{"formula": "N2O6Pd", "case": "Vac_O^0 (site 1 of 3) in a sheet, 36-site supercell", "xc": "HSE06", "remark": "doubtful", "E_vac − E_VBM [eV]": 8.40}
{"formula": "hexagonal Ba2Cl6Sr", "sg": "P-62m", "case": "S_Cl (12-fold site), substituted fraction x = 1/36", "xc": "HSE06", "theoretical maximum gap around the Fermi energy [eV]": 2.739, "theoretical energy gap between occupied and unoccupied states [eV]": 1.969, "total magnetic moment per cell [μB]": 1}
{"formula": "monoclinic AuClTe2", "sg": "Cm", "case": "(010) surface plane, film thickness 8.0 Å", "xc": "HSE06", "E_vac − E_VBM [eV]": 6.08}
{"formula": "rhombohedral CuK2P2Rb3", "sg": "R-3m", "xc": "optB88-vdW", "theoretical VBM–CBM gap [eV]": 0.98}